Computed values

At the rev-vdW-DF2 level, surface-bound SiI3 on silicon-terminated tetragonal MoSi2(112) shows a shortest adsorbate-surface Si-Si bond length of 2.35 Å and a r_max(I–Si), adsorbate-internal bonds of 2.49 Å.